We ran r2SCAN ΔSCF on r2SCAN+rVV10 geometries on a surface Ni atom (bonded to 5 Si, and to I of the adsorbate; level with the adsorbate-free surface's top heavy atom) beside reacted SiH2I2 (split into SiH2 (on Ni and Si), I (on Ni) and I (on Si)) on bare (010) surface of NiSi (space group Pnma, b < a and b < c) (coverage 0.89 per nm²) (remark: its lab check passed, but had no case like this; the thin slab distorts; the surface is metastable, as it has a lower form; other products may be lower) and found that its Ni 2p3/2 chemical shift referenced to the substrate's own Ni 2p3/2 line is -1.07 eV, its Ni 2p3/2 core-level shift excluding final-state screening, relative to the same line of the substrate is -0.79 eV and its final-state contribution to the Ni 2p3/2 core-level shift relative to the substrate peak is -0.28 eV.